At the ωB97X-D3(BJ) level, gaseous VO(OEt)3⁺ (doublet, cation of: triethoxooxovanadium) shows a shortest centre–ligand V–O bond distance of 1.547 Å, a maximum V–O distance (central atom to ligand) of 1.984 Å, a narrowest O–V–O angle of 105 deg and a maximum O-V-O angle of 113 deg.